First-principles data

[r2SCAN meta-GGA] Li2Ti3N4 (R-3m): bulk modulus B = 177 GPa
[r2SCAN meta-GGA] Ba2YTcO6 (Fm-3m): calculated density = 6.32 g/cm^3, formation energy with respect to competing phases = -36 meV atom⁻¹, cohesive energy E_c = 6.04 eV/atom, D(E_F) = 0.47 per eV per atom
[DD-r²SCANH] Ca2SF2 (P-3m1): energy by which the lowest direct gap exceeds the band gap with the DD-r2SCANH functional = 0.01 eV
[r²SCAN+rVV10] AgCdZnAlS4 (I-4): calculated density = 4.27 g/cm^3, formation energy with respect to competing phases = 6 meV atom⁻¹, cohesive energy E_c = 3.66 eV/atom
[HSE06 hybrid DFT] Ca8MgCd3As4Te6 (P3m1): theoretical VBM–CBM gap = 1.5 eV
[r2SCAN meta-GGA] Ti3AgAu2Al3 (Cmcm), (010) facet: specific surface energy = 1.4 J/m^2
[r²SCANh] CuSb31O48 (P1): theoretical energy gap including spin-orbit interaction = 1.33 eV, calculated density = 5.61 g/cm^3, formation energy with respect to competing phases = 37 meV atom⁻¹
[r2SCAN meta-GGA] Ni2SiP3 (P21): calculated density = 4.82 g/cm^3, formation energy with respect to competing phases = 136 meV atom⁻¹, cohesive energy E_c = 4.31 eV/atom, D(E_F) = 0.24 per eV per atom
[r2SCAN meta-GGA] Ni7Ti9O24 (R3): bulk modulus B = 203 GPa
[r²SCAN+U] SrFe3(PO4)3 (Imma): theoretical VBM–CBM gap = 0.9 eV
[r²SCAN+rVV10] CdIn4As4Te (C2/m), (001) facet: workfunction = 6.2 eV
[r2SCAN meta-GGA] TiNi8InGa6 (P4/mmm), (101) facet (remark: on the TiNi4Ga3 side of (101), C next to Ti, H to Ni and Ti): ΔE‡_diss from CH4(g) (r²SCAN) = 0.60 eV, ΔE‡_diss(CH4*, r²SCAN) = 0.84 eV, r²SCAN transition state energy for dissociative chemisorption of CH4 = 0.60 eV, r²SCAN co-adsorption energy of adjacent CH4 fragments = 0.06 eV
[r2SCAN meta-GGA] pyrochlore Sr2Bi2O7 (remark: the magnetic order is undecided): magnetic moment = 0.0 Bohr magnetons per atom
[r2SCAN meta-GGA] InTi4N5 (R-3m): volume = 11 Å³/atom
[r2SCAN meta-GGA] NaCaCuSi (Pmn21): magnetic moment = 0.0 Bohr magnetons per atom
[r²SCAN+rVV10] Cs2CaZrO4 (Pbcm), NSP calculation: heat of formation = -2.8 eV/atom